First-principles data

* NaGdBr₄ (space group P2/c), (100)-oriented surface: r2SCAN+rVV10 surface energy γ 0.2 J m⁻²
* SrGa₄ (space group I4/mmm), (101)-oriented surface: r2SCAN surface energy γ 0.8 J m⁻²
* Fe₂TiO₅ (iron(III) titanate) (space group C2/c), (11-2)-oriented surface: r2SCAN surface energy γ 1.0 J m⁻²
* C49-titanium disilicide, (111)-oriented surface: r2SCAN surface energy γ 1.7 J m⁻²